Calculated properties

When the P_C–Oᵢ pair in 4H-silicon carbide (4H polytype, charge 0, spin 1/2, on the quasi-cubic site of C, about C1 symmetry, nucleus: Si with 1 O at 1.62 Å and 3 C at 1.85 to 1.89 Å, with the most spin) is calculated with PBEsol on HSE06 geometries (remark: this charge is never the stable one; probably depends on the cell's size; sensitive to the k-mesh; the isotropic part lacks core polarization), the A_iso(²⁹Si) is -87.8 MHz and the A_dip(²⁹Si) (A∥ = A_iso + 2A_dip) is -11.6 MHz.
When the Au_Si–Feᵢ pair in silicon-I (charge -1, spin 2, about Cs symmetry, nucleus: Si with 3 Si at 2.34 to 2.39 Å, 1 Au at 2.44 Å and 1 Fe at 2.63 Å, 2.63 Å from the atom with the most spin, mean of 2 alike) is calculated with DD-PBE0 on HSE06 geometries (remark: the ground state is unsure; the isotropic part lacks core polarization), the A_iso(²⁹Si) is -18.0 MHz and the A_dip(²⁹Si) (A∥ = A_iso + 2A_dip) is -4.46 MHz.